Computed values

Compound  Space group  Case  Theory  Remark  DOS within ~0.4 eV of EF [states/eV per atom]
GaAlNAs  P3m1  Cd substituting for Al, under -1% of biaxial strain in the (0001) plane (on the ordered crystal's own axes), 1 in 9  PBE  -  0.167
Nb-W-Mo compound NbWMo  P3m1  neutral vacancy on the tungsten sublattice (VW), 27-atom supercell  PBEsol  -  0.669
Sr-122  I4/mmm  tin-for-arsenic substitution (SnAs), 10% Sn-doped  MS2  doubtful  0.599
Cu-Sn compound CuSn4  Ccce  -  PBEsol  -  0.426